First-principles data

4H-SiC (P63mc), Ti on Si's site next to interstitial C, 4H polytype, charge 0, on the Si site with 4 C at 1.88 to 1.89 Å and the C site with 4 Si at 1.89 Å, atom: Ti with 6 C at 2.01 to 2.80 Å, part of the defect
functional: HSE06 ΔSCF on r2SCAN geometries
remark: such values missed their lab check, which had only other elements
Ti 2p XPS chemical shift vs. Ti on the Si site (q = 0): -0.98 eV

amorphous layers of HfO₂ and SiO₂ between TiN(001) contacts with 1.7 × 10¹⁴ cm⁻² of additional oxygen, Ti atom (bonded to 5 N at 2.07 to 2.12 Å and 1 O at 2.08 Å; bonded to the added O; 2.2 Å into the electrode from the electrode's outer plane against the amorphous HfO2) at O on N's site (in the electrode's outer plane against the amorphous HfO2) in a stack
functional: LAK ΔSCF on r2SCAN geometries
remark: atoms' shifts narrowly missed their lab check; one small model of the interface; the stack has a lower, rebuilt form
Ti 2p chemical shift relative to the same atom in the absence of the defect: 0.08 eV

monoclinic O₂Zr, defect pair of an oxygen interstitial and a titanium atom occupying a zirconium lattice site, charge 0, atom: Ti with 7 O at 1.88 to 2.35 Å, part of the defect
functional: PBEsol ΔSCF on r2SCAN geometries
remark: such values missed their lab check, which had only other elements
Ti 2p XPS chemical shift vs. Ti on the Zr site (q = 0): 0.01 eV

2H-MoS2 (P63/mmc), Ti on Mo's site, 2H polytype, at the measured lattice, charge 0, atom: Ti with 6 S at 2.40 to 2.41 Å, part of the defect
functional: r2SCAN ΔSCF
remark: such values missed their lab check, which had only other elements; less sure, as charge may have moved towards the hole
Ti 2p XPS chemical shift vs. Ti on the Mo site (q = -2): 0.82 eV
Ti 2p XPS shift due to final-state effects (referenced to titanium substituting for molybdenum in the -2 charge state): -0.11 eV